First-principles data

1. Heusler YPd2Sn: PBEsol lowest optical phonon at the zone centre (negative if imaginary) 66.10 cm⁻¹